Simulation summary

With r²SCAN, we obtain for VAgCaO₄ in Pnma (T = 300 K) a median free path (heat carriers) of 3.6 nm and a median lifetime (heat carriers) of 2.0 ps.